Crystal	Symmetry	System	Method	Remark	Substitutional energy [eV]
MgBi4O8	P1	Sn substituting for Bi (site 3 of 4), 1 in 8	hybrid DFT (HSE06)	-	-1.73
BaCu3O4	Cmmm	Ge substituting for Cu (site 2 of 2), 1 in 12	r2SCAN+D3(BJ)-ATM	doubtful: it includes the strain energy of another functional's geometry	-0.20
rhombohedral As2Te3	-	cadmium dopant on an arsenic site (CdAs), 1 in every 14 substituted	mBEEF	doubtful: it includes the strain energy of another functional's geometry	-0.44
SrNiCuGa	R3m	lithium dopant on a copper site (LiCu), 1 in every 8 substituted	r2SCAN+SOC	doubtful: it includes the strain energy of another functional's geometry	0.18
Mg9Si5	P63/m	nickel dopant on a magnesium site (NiMg) (11-fold site), 1 in every 18 substituted	hybrid DFT (HSE06)	-	1.01
Rh2O3(II)-type Al2O3	-	cobalt dopant on an aluminum site (CoAl), 1 in every 16 substituted	DFT (r2SCAN)	-	5.03
TiMoC	R3m	chromium dopant on a molybdenum site (CrMo) (site 2 of 2), 1 in every 8 substituted	DFT (r2SCAN)	-	0.66
Sn5Ge4Si3	P3m1	lead dopant on a silicon site (PbSi) (next to 3 Ge and 1 Sn), 1 in every 9 substituted	hybrid DFT (HSE06)	doubtful: it includes the strain energy of another functional's geometry	-0.12
CrAg3S4	I-42m	arsenic dopant on a sulfur site (AsS), 1 in every 16 substituted	DFT (r2SCAN)	doubtful: it includes the strain energy of another functional's geometry	1.43
Sr3Pd7Si2	C2/m	arsenic dopant on a silicon site (AsSi), 1 in every 6 substituted	DFT (r2SCAN)	-	0.57
Mg2Ir5ZnB2	P4/mbm	Pt substituting for Ir (14-fold site), 1 in 20	SOGGA	doubtful: it includes the strain energy of another functional's geometry	-0.55
CaV3Sb4	Fmmm	Sn substituting for Sb (6-fold site), 1 in 16	r2SCAN+SOC	doubtful: it includes the strain energy of another functional's geometry	-0.15
TiAuAl	I4mm	lead dopant on an aluminum site (PbAl), 1 in every 9 substituted	AM05	doubtful: it includes the strain energy of another functional's geometry	1.79
LiNbO2	P63/mmc	Sc substituting for Nb, 1 in 8	PET-OMat-S (machine-learned potential)	-	-1.06
Mg3SSe2	Cc	Cl substituting for S, 1 in 6	MS0	doubtful: it includes the strain energy of another functional's geometry	2.10
Al4Zr2C5	R-3m	nitrogen dopant on a carbon site (NC) (next to 5 Al), 1 in every 15 substituted	PET-MAD-S 1.6 (machine-learned potential)	-	-3.29
La6GeSe5	C2/m	sulfur dopant on a selenium site (SSe) (site 3 of 3), 1 in every 15 substituted	DFT (r2SCAN)	-	-0.27
TiMoS2Se2	P3m1	phosphorus dopant on a sulfur site (PS) (next to 3 Ti), 1 in every 8 substituted	r2SCAN+D3(BJ)	-	2.39
Mg3Pb3P2TeO14	P321	Si substituting for P, 1 in 4	DFT-PBEsol	-	1.44
B20 RuSi	-	zinc dopant on a silicon site (ZnSi), 1 in every 16 substituted	LAK	doubtful: it includes the strain energy of another functional's geometry	1.40
BaMg2Ag4Zn	R-3m	Li substituting for Ag (13-fold site), 1 in 16	DFT (r2SCAN)	-	-0.07
W2GeSi3	P21/m	arsenic dopant on a germanium site (AsGe), 1 in every 4 substituted	PET-OMat-S (machine-learned potential)	-	0.41
AgAlO2	Pna21	niobium dopant on a silver site (NbAg), 1 in every 8 substituted	GAM	doubtful: it includes the strain energy of another functional's geometry	1.58
V3Al	Pm-3n	Sn substituting for Al, 1 in 8	optB88-vdW	doubtful: it includes the strain energy of another functional's geometry	0.33
Ti2Co6B	Fm-3m	ruthenium dopant on a cobalt site (RuCo), 1 in every 24 substituted	DFT-PBEsol	-	0.25
NaCoNi2O6	C2/m	chlorine dopant on an oxygen site (ClO) (site 1 of 2), 1 in every 30 substituted	hybrid DFT (HSE06)	-	0.73
TaRuB	Pmma	hafnium dopant on a tantalum site (HfTa) (11-fold site), 1 in every 12 substituted	DFT (r2SCAN)	-	-0.83
TlCuMnSe2	I-4m2	Bi substituting for Mn, 1 in 5	GAM	not the ground state; doubtful: it includes the strain energy of another functional's geometry	1.81
hexagonal CrSi2	-	iridium dopant on a chromium site (IrCr), 1 in every 9 substituted	DFT (r2SCAN)	-	1.83
CuTa2O6	Immm	tungsten dopant on a tantalum site (WTa), 1 in every 8 substituted	DFT-PBEsol	-	1.72
α′-Ag3In	Pm-3m	Ga substituting for In, 1 in 8	BEEF-vdW	-	0.14
Au3Ag3Al2	P-62m	mercury dopant on a gold site (HgAu), 1 in every 9 substituted	hybrid DFT (HSE06)	-	0.93